With rev-vdW-DF2, we obtain for the band of the bend of OH bonded to Si (mixed with the Si-O stretch of OH bonded to Si; the 2nd highest in wavenumber of 3 such; one mode per cell) at the reacting site before the step (O)2Hf(NEtMe)2* + H2O → (O)2Hf(NEtMe)(OH)* + HNEtMe (earlier: Hf(NEtMe)4 binds at O-H and loses NEtMe as HNEtMe, then the grafted group loses NEtMe as HNEtMe to another O-H) on amorphous SiO2 with 4.1 OH/nm² (1.5 nm² cell) (remark: such values missed their lab check in r2SCAN+rVV10; one small patch, and a learned potential made the glass) a harmonic frequency ω of 897 cm⁻¹.